First-principles data

formula & symmetry & theory & energy of formation [eV per atom] & measured \\
\hline
InSc$_{2}$Sb & I$\bar{4}$m2, #119 & DFT (r2SCAN) & -0.70 & - \\
KPuCl5 & C2/c & r²SCAN+U & -2.09 & - \\
NaRaBO3 & C2/m & DFT (r2SCAN) & -2.67 & - \\
Ga$_{3}$Ba$_{2}$Si & Fmmm, #69 & DFT (r2SCAN) & -0.58 & - \\
CdO & P42/mnm & DFT (r2SCAN) & -1.15 & CdO (fcc, Fm-3m): formation enthalpy -258.2 kJ/mol, or -1.338 eV/atom (298 K) \\
Ga$_{3}$RhScY$_{2}$Si$_{2}$ & Amm2, #38 & DFT (r2SCAN) & -0.84 & - \\
Tl2HgPaBr6 & P1 & r²SCAN+rVV10 & -1.18 & - \\
Mg3IrPd2In3 & P-62m & DFT (r2SCAN) & -0.45 & - \\
SnPd$_{2}$Ca$_{2}$ & C2/c, #15 & DFT (r2SCAN) & -0.82 & - \\
Pt$_{4}$NbZr & C2/m, #12 & DFT (r2SCAN) & -0.93 & - \\
La2Ru & Pnma & DFT (r2SCAN) & -0.28 & - \\
AcPb$_{2}$TlBr$_{8}$ & P2/m, #10 & r²SCAN+rVV10 & -1.39 & - \\
NpBe$_{2}$TlCl$_{8}$ & R$\bar{3}$, #148 & r²SCAN+U & -1.79 & - \\
InSr$_{2}$SbP & P2$_{1}$/m, #11 & r²SCAN+rVV10 & -0.93 & - \\
VU$_{2}$K$_{2}$Se$_{6}$ & C2/m, #12 & r²SCAN+rVV10 & -1.47 & - \\
MnCuCl$_{6}$ & C2/m, #12 & r²SCAN+U+rVV10 & -0.84 & - \\
copper(II) tantalate & Imm2, #44 & DFT (r2SCAN) & -2.51 & - \\
Cu$_{2}$Mg$_{5}$Y & Immm, #71 & DFT (r2SCAN) & -0.08 & - \\
AgPdSr & Cmcm, #63 & DFT (r2SCAN) & -0.44 & - \\
CrTi4Te8 & C2/m & r²SCAN+rVV10 & -0.79 & - \\
Mg$_{2}$KCs$_{2}$F$_{7}$ & I4/mmm, #139 & DFT (r2SCAN) & -3.43 & - \\
K4La3PrS8 & R-3m & r²SCAN+rVV10 & -2.19 & - \\
Sc5IrPt4 & P4/mmm & DFT (r2SCAN) & -1.26 & - \\
CsAgSeBr6 & P312 & r²SCAN+rVV10 & -0.59 & - \\